Computed values

- Zn3S2Te (#119), biaxially strained by +3.6% in the (001) plane, cell otherwise fixed: rMGGAC computed min. direct gap 2.045 eV
- CdPb3S2Se2 (#160), +1.2% [11-20]/[1-100] shear strain: DD-r2SCANH computed min. direct gap 1.121 eV
- iridarsenite (iridium diarsenide) (#14): optB88-vdW computed min. direct gap 0.922 eV
- Al4BN5 (#160): optB86b-vdW computed min. direct gap 3.883 eV